Simulation summary

With HSE06 hybrid DFT, we obtain for Na4Sr2TiAs4 in Cc a calculated E_g (direct) of 1.94 eV, a density of 3.39 g/cm³ and an energy relative to the most stable decomposition products of -19 meV/atom. Calculations on ScInTe3 in Cmc21 with HSE06 hybrid DFT yield a calculated E_g (direct) of 1.27 eV and a calculated band gap in the presence of spin-orbit coupling of 0.86 eV. Calculations on Ca2UO5 in C2/c with r2SCAN meta-GGA yield a calculated E_g (direct) of 2.35 eV. With HSE06 hybrid DFT, we obtain for LiCu2TaSe4 in P-42m a calculated E_g (direct) of 2.82 eV, a calculated band gap in the presence of spin-orbit coupling of 2.42 eV, a density of 5.06 g/cm³ and an energy relative to the most stable decomposition products of -1 meV/atom. With HSE06 hybrid DFT, we obtain for Ba3V4O13 in C2/c a calculated E_g (direct) of 4.74 eV, a density of 3.99 g/cm³ and an energy relative to the most stable decomposition products of -5 meV/atom. Calculations on Ti3Sn7O20 in Cmmm with HSE06 hybrid DFT yield a calculated E_g (direct) of 3.23 eV and a calculated band gap in the presence of spin-orbit coupling of 3.24 eV. With HSE06 hybrid DFT, we obtain for beta-PbTeO3 a calculated E_g (direct) of 4.04 eV. Calculations on CuAlP2Se6 in R3 with HSE06 hybrid DFT yield a calculated E_g (direct) of 1.93 eV. Calculations on orthorhombic Sc2W3O12 with HSE06 hybrid DFT yield a calculated E_g (direct) of 5.87 eV. With HSE06 hybrid DFT, we obtain for Cd3Te2Se in Cc a calculated E_g (direct) of 1.46 eV and a calculated band gap in the presence of spin-orbit coupling of 1.22 eV. Calculations on Nd(HCO2)(SO4)·H2O in P41 with HSE06 hybrid DFT (remark: 4f levels left out) yield a calculated E_g (direct) of 6.46 eV and a calculated band gap in the presence of spin-orbit coupling of 6.44 eV. With HSE06 hybrid DFT, we obtain for SrZnBr4 in I41/a a calculated E_g (direct) of 4.63 eV.